Computed values

Q: What does TASK give for H_i in the interfacial region of GeO2 on Ge(111) (depth of 1.2 Å in amorphous GeO2 from interface 1, 1 O neighbor(s) in charge state +1, 1 O neighbor(s) in charge state -1) (remark: one site in one model; a metastable level in HSE06; the H stays a proton, with its electrons on the stack's own atoms; the same calculation in HSE06 missed its lab check)?
A: The +1/0 trap level above the germanium valence band edge is 0.30 eV and the 0/-1 trap level above the germanium valence band edge is 0.29 eV.